Computed values

Crystal & Symmetry & System & Functional & Result \\
\hline
As$_{4}$MgSi$_{2}$Zn & I$\bar{4}$ & calculated at 300 K & r²SCAN & a-axis lattice thermal conductivity of a single 100 nm grain 6.5 W m-1 K-1; κ$_{L}$ along b in a single 100 nm grain 6.5 W m-1 K-1; grain-interior phonon thermal conductivity parallel to c at 100 nm grain size 5.5 W m-1 K-1 \\
BaCuErSe$_{3}$ & Cmcm & calculated at 300 K & r2SCAN+rVV10 & cubic anharmonicity of the forces at classical thermal amplitudes as a percentage of the harmonic term 20; 4ph percentage of the scattering rate of heat-carrying modes 9; Wigner coherence term as a percentage of total κ$_{L}$ 5 \\
γ-N$_{5}$P$_{3}$ & Imm2 & p-type transport & r2SCAN + spin-orbit coupling & 300 K Seebeck coefficient when doped to 1e+18 carriers per cubic centimeter 649 uV/K; 300 K Seebeck coefficient when doped to 1e+19 carriers per cubic centimeter 451 uV/K; 300 K Seebeck coefficient when doped to 1e+20 carriers per cubic centimeter 256 uV/K; 300 K Seebeck coefficient when doped to 1e+21 carriers per cubic centimeter 84 uV/K \\
InAl2P3 & Cc & at 600 K & r²SCAN & cubic anharmonicity of the forces at classical thermal amplitudes as a percentage of the harmonic term 22; 4ph percentage of the scattering rate of heat-carrying modes 11; Wigner coherence term as a percentage of total κ$_{L}$ 2 \\
AsCa$_{2}$OSbSr$_{2}$ & I4mm & - & r2SCAN+rVV10 and r2SCAN & largest squared electromechanical coupling factor for thickness-shear vibration 1.6 %; max. e31,f (clamped film) 0.28 C/m²; highest figure of merit for piezoelectric energy harvesting 0.51 GPa \\
CrMnRb$_{2}$S$_{4}$ & Fddd & calculated at 300 K & r2SCAN+rVV10 & lattice thermal conductivity κ$_{L}$ in the a direction 1.8 W m-1 K-1; LTC along the b-axis 0.60 W m-1 K-1; lattice thermal conductivity along the c axis 0.46 W m-1 K-1 \\
BaCa$_{5}$Te$_{6}$ & C2/m & - & r2SCAN and r2SCAN+rVV10 & low-frequency dielectric constant 11.8 \\
zavaritskite (BiFO) & - & electrons as charge carriers & HSE06 + spin-orbit coupling & 900 K Seebeck coefficient when doped to 1e+18 carriers per cubic centimeter -582 uV/K; 900 K Seebeck coefficient when doped to 1e+19 carriers per cubic centimeter -385 uV/K; 900 K Seebeck coefficient when doped to 1e+20 carriers per cubic centimeter -197 uV/K; 900 K Seebeck coefficient when doped to 1e+21 carriers per cubic centimeter -81 uV/K \\